[PET-MAD-S 1.6 (machine-learned potential)] Li2PtGa (space group F-43m), (110) surface, 8.5 Å film: surface energy γ = 0.97 J m-2
[DFT (LDA)] rock-salt strontium selenide (space group No. 225), (110) facet, 11.0 Å thick (remark: doubtful: it includes the strain energy of another functional's geometry): surface energy γ = 0.89 J m-2
[PET-OMat-S (machine-learned potential)] MnP-type nickel monosilicide, (001) facet, 13.8 Å thick: surface energy γ = 1.81 J m-2
[DFT (LDA)] CoNiGe2 (space group Pmn21), (010) surface, 10.7 Å film (remark: doubtful: it includes the strain energy of another functional's geometry): surface energy γ = 2.65 J m-2
[PET-OMat-S+D3(BJ) (machine-learned potential)] CdHgBe2S4 (cadmium mercury beryllium sulfide) (space group No. 156), (11-20) facet, 5.6 Å thick: surface energy γ = 0.36 J m-2
[DFT (LDA)] Al5PAs3Sb (space group R3m), (11-20) surface, 8.1 Å film (remark: doubtful: it includes the strain energy of another functional's geometry): surface energy γ = 0.85 J m-2
[DFT (r2SCAN)] Ti2CN (space group R-3m), (10-10) surface, 3.5 Å film: surface energy γ = 2.91 J m-2
[MACE-MPA-0+D3(BJ) (machine-learned potential)] Ba3In2O6 (barium indium oxide) (space group No. 139), (101) facet, 12.4 Å thick: surface energy γ = 0.87 J m-2
[DFT (LDA)] Ni-Zn-Ga compound Ni3Zn2Ga (space group No. 123), (110) facet, 3.9 Å thick (remark: doubtful: it includes the strain energy of another functional's geometry): surface energy γ = 1.91 J m-2
[PET-OMat-S (machine-learned potential)] Fe (iron) (space group No. 225), (001) facet, 8.5 Å thick: surface energy γ = 2.59 J m-2 [measured: Fe (phase not stated): mean surface energy = 1.95 J/m² (crystal-vapor)]
[PET-OMat-S (machine-learned potential)] scheelite-type NaO4I (space group I41/a), (001) surface, 5.7 Å film: surface energy γ = 0.15 J m-2
[DFT (r2SCAN)] TaNb3N4 (space group Imm2), (100) surface, 7.3 Å film (remark: doubtful: it includes the strain energy of another functional's geometry): surface energy γ = 3.25 J m-2
[r2SCAN+D3(BJ)] Y-Th compound YTh3 (space group No. 221), (111) facet, 11.5 Å thick: surface energy γ = 1.19 J m-2
[DFT-PBE] tetragonal SiS2 (space group I-42d), (110) surface, 10.0 Å film: surface energy γ = 0.56 J m-2
[WC] Pt-In-Ga compound PtInGa (space group No. 216), (110) facet, 6.6 Å thick (remark: doubtful: it includes the strain energy of another functional's geometry): surface energy γ = 1.07 J m-2
[PET-OMat-S (machine-learned potential)] NbNi3 (space group Pmmn), (100) surface, 8.4 Å film: surface energy γ = 2.21 J m-2
[RPBE] fluorite-type platinum dialuminide, (111) facet, 13.6 Å thick (remark: doubtful: it includes the strain energy of another functional's geometry): surface energy γ = 1.11 J m-2
[PBE+D3(BJ)] In2GaP3 (indium gallium phosphide) (space group No. 119), (100) facet, 6.1 Å thick (remark: doubtful: it includes the strain energy of another functional's geometry): surface energy γ = 0.89 J m-2
[WC] hcp Cd (space group P63/mmc), (10-10) surface, 10.2 Å film (remark: doubtful: it includes the strain energy of another functional's geometry): surface energy γ = 0.50 J m-2 [measured: Cd (phase not stated): mean surface energy = 0.67 J/m² (573 K)]
[DFT-PBEsol] awaruite (Ni3Fe), (111) facet, 8.1 Å thick: surface energy γ = 2.37 J m-2
[DFT-PBEsol] EuGe2-type barium disilicide, (11-20) facet, 4.1 Å thick: surface energy γ = 0.77 J m-2
[DFT (LDA)] Ag2CuAl (space group Cm), (010) surface, 7.4 Å film (remark: doubtful: it includes the strain energy of another functional's geometry): surface energy γ = 1.72 J m-2
[RPBE] ThCr2Si2-type LaPd2As2, (100) facet, 8.5 Å thick (remark: doubtful: it includes the strain energy of another functional's geometry): surface energy γ = 0.80 J m-2
[DFT-PBEsol] zinc-blende cadmium telluride (space group No. 216), (110) facet, 13.8 Å thick: surface energy γ = 0.27 J m-2
[PBEsol+D3(BJ)] As1 In3 Sb2 (space group No. 164), (11-20) facet, 4.1 Å thick (remark: doubtful: it includes the strain energy of another functional's geometry): surface energy γ = 0.74 J m-2
[DFT-PBEsol] As4 Ga1 In4 Sb1 (space group No. 160), (11-20) facet, 4.3 Å thick: surface energy γ = 0.45 J m-2
[DFT (LDA)] B20 manganese monosilicide (space group No. 198), (001) facet, 9.1 Å thick (remark: doubtful: it includes the strain energy of another functional's geometry): surface energy γ = 2.52 J m-2
[DFT (LDA)] CdNiO2 (cadmium nickel oxide) (space group No. 156), (11-20) facet, 8.1 Å thick: surface energy γ = 0.67 J m-2
[MACE-MPA-0+D3(BJ) (machine-learned potential)] ordered K0.6Na0.4Cl (space group No. 71), (010) facet, 6.1 Å thick: surface energy γ = 0.25 J m-2
[DFT-PBE] Ir-Cu-Al compound IrCuAl2 (space group No. 67), (110) facet, 8.7 Å thick: surface energy γ = 1.58 J m-2
[MACE-MPA-0 (machine-learned potential)] BeZnO2 (beryllium zinc oxide) (space group No. 122), (110) facet, 7.6 Å thick: surface energy γ = 1.18 J m-2
[DFT-PBEsol] InN (space group F-43m), (110) surface, 7.1 Å film: surface energy γ = 1.45 J m-2